Computed values

We ran r2SCAN+U on åkermanite-type CoSr₂Si₂O₇ and found that its distance to the next valence band of its spin is 0.32 eV.
When MoScMg₂O₆ in P1 is calculated with r2SCAN+U, the distance to the next valence band of its spin is 1.65 eV.
We ran r2SCAN+U on FeCuYBaO₅ in P4mm and found that its distance to the next valence band of its spin is 0.72 eV.
We ran r2SCAN+U on thortveitite-type Mn₂As₂O₇ and found that its distance to the next valence band of its spin is 0.00 eV.
When RhKF₅ in Imma is calculated with r2SCAN, the distance to the next valence band of its spin is 0.07 eV.
When 8H-MnBaO₃ in P6₃/mmc is calculated with r2SCAN+U, the distance to the next valence band of its spin is 0.00 eV.
When ScCo₂RbBr₈ in C2/m is calculated with r2SCAN+U+rVV10, the distance to the next valence band of its spin is 0.02 eV.
We ran r2SCAN+U+rVV10 on MnSr₂TlCl₈ in P2/m and found that its distance to the next valence band of its spin is 0.38 eV.
When NbFeNaS₃ in P2₁/m is calculated with r2SCAN, the distance to the next valence band of its spin is 0.06 eV.
When EuC₂O₂N₂ in R3c is calculated with r2SCAN, the distance to the next valence band of its spin is 0.00 eV.
When FeKRbO₃ in P-1 is calculated with r2SCAN+U, the distance to the next valence band of its spin is 0.25 eV.
We ran r2SCAN+U on Zn₂MnAs₂O₈ in P-1 and found that its distance to the next valence band of its spin is 1.08 eV.
We ran r2SCAN on CuAc₄O₇ in C2/m and found that its distance to the next valence band of its spin is 0.70 eV.
When ZnNi4O5 in C2/m is calculated with r2SCAN+U, the distance to the next valence band of its spin is 0.11 eV.
We ran r2SCAN+U on ferberite (WFeO₄) and found that its distance to the next valence band of its spin is 0.16 eV.
When UBa₂N₃ in Cmme is calculated with r2SCAN, the distance to the next valence band of its spin is 0.34 eV.